SrB2C8 (No. 52), temperature: 300 / Boltzmann equation in PET-MAD, on a structure that the potential relaxed and DFT didn't / lattice thermal conductivity along [001] at room temperature obtained by solving the BTE with MLIP force constants: 58.35 W m⁻¹ K⁻¹